According to r²SCAN, HfGa<sub>2</sub> [Imma] has a mean Bader basin volume (Hf) of 15.6 Å³ and a mean Bader basin volume (Ga) of 17.7 Å³.

According to r²SCAN, Ba<sub>2</sub>Sn<sub>3</sub> [Cmce] has a mean Bader basin volume (Ba) of 31.0 Å³ and a mean Bader basin volume (Sn) of 38.6 Å³.

According to r2SCAN+U, Mn15O20Br6 [Fm-3m] has a mean Bader basin volume (Mn) of 8.5 Å³, a mean Bader basin volume (O) of 12.2 Å³ and a mean Bader basin volume (Br) of 31.2 Å³.

At the r2SCAN+rVV10 level, Ba<sub>2</sub>GeSbTe<sub>5</sub> [Cmc2<sub>1</sub>] shows a mean Bader basin volume (Ba) of 28.6 Å³, a mean Bader basin volume (Ge) of 21.3 Å³, a mean Bader basin volume (Sb) of 26.6 Å³ and a mean Bader basin volume (Te) of 43.0 Å³.

According to r²SCAN, V3Mn2Fe [P4/mmm] has a mean Bader basin volume (V) of 11.5 Å³, a mean Bader basin volume (Mn) of 14.9 Å³ and a mean Bader basin volume (Fe) of 15.2 Å³.

According to r2SCAN+U, Pb2V3O9 [Cc] has a mean Bader basin volume (Pb) of 20.8 Å³, a mean Bader basin volume (V) of 7.3 Å³ and a mean Bader basin volume (O) of 14.2 Å³.

According to r2SCAN+rVV10, C<sub>6</sub>H<sub>6</sub>S<sub>5</sub> [P2<sub>1</sub>/c] has a mean Bader basin volume (C) of 9.5 Å³, a mean Bader basin volume (H) of 6.4 Å³ and a mean Bader basin volume (S) of 24.9 Å³.

According to r²SCAN, La<sub>3</sub>ZnGa<sub>2</sub> [P-3m1] has a mean Bader basin volume (La) of 25.1 Å³, a mean Bader basin volume (Zn) of 25.9 Å³ and a mean Bader basin volume (Ga) of 29.8 Å³.

At the r2SCAN+U level, CsFe<sub>2</sub>F<sub>6</sub> [C2/m] shows a mean Bader basin volume (Cs) of 38.7 Å³, a mean Bader basin volume (Fe) of 8.2 Å³ and a mean Bader basin volume (F) of 14.9 Å³.

At the r²SCAN level, Y<sub>3</sub>Mn<sub>2</sub>Co<sub>7</sub> [R-3m] shows a mean Bader basin volume (Y) of 14.7 Å³, a mean Bader basin volume (Mn) of 13.8 Å³ and a mean Bader basin volume (Co) of 15.8 Å³.

According to r²SCAN, Ba<sub>2</sub>Ag<sub>3</sub>AlSn<sub>4</sub> [P-4m2] has a mean Bader basin volume (Ba) of 27.8 Å³, a mean Bader basin volume (Ag) of 24.4 Å³, a mean Bader basin volume (Al) of 16.7 Å³ and a mean Bader basin volume (Sn) of 30.3 Å³.

According to r²SCAN, SrAgGa<sub>2</sub>Sn [Imm2] has a mean Bader basin volume (Sr) of 20.2 Å³, a mean Bader basin volume (Ag) of 23.6 Å³, a mean Bader basin volume (Ga) of 21.3 Å³ and a mean Bader basin volume (Sn) of 30.3 Å³.

At the r2SCAN+U level, GeV<sub>2</sub>O<sub>6</sub> [P-1] shows a mean Bader basin volume (Ge) of 6.1 Å³, a mean Bader basin volume (V) of 6.9 Å³ and a mean Bader basin volume (O) of 12.2 Å³.

At the r2SCAN+rVV10 level, KZnInSe<sub>3</sub> [P2<sub>1</sub>/m] shows a mean Bader basin volume (K) of 21.5 Å³, a mean Bader basin volume (Zn) of 13.6 Å³, a mean Bader basin volume (In) of 17.0 Å³ and a mean Bader basin volume (Se) of 35.0 Å³.

At the r2SCAN+U level, NaDyNiWO6 [P21] shows a mean Bader basin volume (Na) of 7.9 Å³, a mean Bader basin volume (Dy) of 12.7 Å³, a mean Bader basin volume (Ni) of 8.8 Å³, a mean Bader basin volume (W) of 8.6 Å³ and a mean Bader basin volume (O) of 12.5 Å³.

According to r²SCAN, ScTiRuIr [F-43m] has a mean Bader basin volume (Sc) of 9.1 Å³, a mean Bader basin volume (Ti) of 9.4 Å³, a mean Bader basin volume (Ru) of 19.8 Å³ and a mean Bader basin volume (Ir) of 23.4 Å³.